PET-OMat-S (machine-learned potential) predicts that Co2AlGa intermetallic [Fm-3m] has a bulk modulus of 173 GPa.

PET-OMat-S (machine-learned potential) predicts that Ru2O3 [R-3c] has an elastic constant C44 of 128.8 GPa, a Poisson's ratio (Hill average) of 0.385, a longitudinal speed of sound in a polycrystal of 6.121 km/s, a transverse speed of sound in a polycrystal of 2.644 km/s and an elastic Debye temperature of 403.5 K.

In the lab, Ir (Fm-3m) shows a C44 of 256 GPa (single crystal, 300 K), a Poisson's ratio of 0.262 (A1 (fcc)), a longitudinal speed of sound of 5.444 km/s (298 K, quasi-isotropic), a transverse speed of sound of 3042 m/s (polycrystal, 293 K) and a Debye temperature of 420 K (low-temperature value). DFT-PBEsol gives Ir an elastic constant C44 of 282.0 GPa, a Poisson's ratio (Hill average) of 0.243, a longitudinal speed of sound in a polycrystal of 5.614 km/s, a transverse speed of sound in a polycrystal of 3.270 km/s and an elastic Debye temperature of 447.2 K.

Experimentally, ZnS (phase not stated) has a density of 4.09 g/cm³ (298 K, CVD). DFT-PBEsol gives ZnS [P63/mmc] a density of 5.046 g/cm³, a mean distance to the nearest neighbour of 2.521 Å, a lattice constant a of 3.567 Å, a lattice constant c of 5.818 Å and a shortest distance from Zn to another atom of 2.521 Å.

HSEsol gives YInO3 [R32] a calculated smallest direct gap of 4.086 eV.

DFT-PBEsol predicts that a 2D sheet of TiHfS2Se2 has a work function of 5.53 eV.

In the lab, ZnSe (P63mc) shows a band gap of 2.8 eV (wurtzite, 300 K, direct). PBE+D3(BJ) gives hexagonal ZnSe a calculated band gap of 1.35 eV.

DFT-r2SCAN predicts that VWO4 [Pc] has a density of states within about 0.4 eV of the Fermi level of 0.162 states/eV per atom, a spin polarisation near the Fermi level of -71.15 % and a largest spin moment on one atom of 1.763 μB.

rev-vdW-DF2 predicts that SnSi5Ge6 [Cm] has a hole mass (harmonic mean over directions) of 0.127 m_e.

r²SCAN+D3(BJ) gives HfZrSe3Te [P3m1] (ε_biax = -1.5% in the (0001) plane) a volume of 26.0 Å³/atom.

PBE+D3(BJ) predicts that tantalum molybdenum sulfide (TaMoS4) [P-6m2] (under biaxial strain of -3.6% in the (0001) plane, other dimensions fixed) has a density of states within about 0.2 eV of the Fermi level of 0.387 states/eV per atom, an energy relative to the unstrained cell of 44.35 meV/atom and a mean in-plane stress, positive in tension of -11.37 GPa.

DFT-PBE gives Zn2SSe [P3m1] (ε_biax = -1% in the (0001) plane) a lowest optical phonon at the zone centre (negative if imaginary) of 60.30 cm⁻¹.

DFT-PBE predicts that PbSiC2 [P3m1] (cell parameters taken from SnSiC2) has a hole mass (harmonic mean over directions) of 0.417 m_e.

PET-OMat-S (machine-learned potential) gives MoRu [P-6m2] a volume of 14.7 Å³/atom.

DFT-PBEsol gives InAlPSb [Pmm2] a density of 4.533 g/cm³, a mean distance to the nearest neighbour of 2.522 Å, a lattice constant a of 4.203 Å, a lattice constant b of 4.271 Å, a lattice constant c of 6.011 Å and a mean distance from the Al site to its 4 nearest neighbours of 2.535 Å.

DFT-PBE gives MgCdZn2O4 [P3m1] an elastic constant C13 of 85.28 GPa, an elastic constant C33 of 181.0 GPa, an elastic constant C44 of 26.79 GPa, a Poisson's ratio (Hill average) of 0.367, a longitudinal speed of sound in a polycrystal of 5.506 km/s and a transverse speed of sound in a polycrystal of 2.522 km/s.

DFT-PBE predicts that lutetium yttrium aluminum oxide (LuYAl2O6) [R32] (ε_biax = +1% in the (0001) plane) has a calculated smallest direct gap of 5.046 eV.

r²SCAN+rVV10 predicts that CdCl2-type NiCl2 (remark: without LO-TO splitting) has a highest zone-center phonon frequency of 277 cm-1.

When FeF2 (P42/mnm) is measured, the Debye temperature is 298 K. DFT-PBEsol predicts that rutile-type FeF2 (remark: doubtful) has a transverse speed of sound in a polycrystal of 2.580 km/s and an elastic Debye temperature of 379.2 K.

DFT-PBEsol predicts that CdZnW2O8 [P2] (+0.8% biaxial strain in the (100) plane) has a lattice constant a of 4.786 Å, a lattice constant b of 5.873 Å, a lattice constant c of 5.026 Å, a density of 7.917 g/cm³, a mean distance to the nearest neighbour of 1.887 Å and a shortest distance from Cd to its first shell of neighbours of 2.192 Å.

DFT-PBE predicts that Mg2HgSeTe2 [I-4m2] (ε_biax = +1.2% in the (001) plane) has a volume of 32.7 Å³/atom.

HSE06@PBE predicts that Sn2CO6 [C222] has a calculated band gap of 3.51 eV.

DFT-PBEsol gives MnTaPSb [P3m1] (under 2 GPa pressure) a net magnetic moment of 0.45 μB/atom.

r²SCAN+rVV10 predicts that vanadium molybdenum selenide (VMoSe4) [P-6m2] has a net magnetic moment of 0.16 μB/atom.

PET-OMAD-S (machine-learned potential) gives RbAg2SbTe4 [I-42m] (remark: without LO-TO splitting) a highest zone-center phonon frequency of 186 cm-1.

DFT-PBE gives SiGe [Cm] (uniaxial strain ∥ [100]: -3%) (remark: doubtful: the gap is so narrow that the bands may be crossed or inverted) a calculated smallest direct gap of 0.073 eV.

DFT-PBE predicts that Co2Ni5Al7 [P2/m] (+2.4% biaxial strain in the (010) plane) has a calculated band gap of 0.00 eV.

HSE06@PBE gives W4Se7Te [P3m1] (-3.6% biaxial strain in the (0001) plane, other dimensions held) a calculated smallest direct gap of 1.523 eV.

PET-OMat-S (machine-learned potential) gives MnFeNi6 intermetallic [P4/mmm] (uniaxial strain ∥ [001]: +0.8%) a volume of 11.2 Å³/atom.

DFT-r2SCAN gives magnesium cadmium copper oxide (MgCd3Cu2O6) [P3m1] (ε_biax = +1.6% in the (0001) plane) a volume of 13.8 Å³/atom.

PW91 predicts that a sheet of PbSe (on the lattice of SnSe) (remark: doubtful: a control may not isolate what it is meant to, or may not be quite as described) has a lowest optical phonon at the zone centre (negative if imaginary) of 38.14 cm⁻¹.

DFT-PBEsol predicts that TaSbSe5 [P2/m] has a formation energy of -0.11 eV/atom.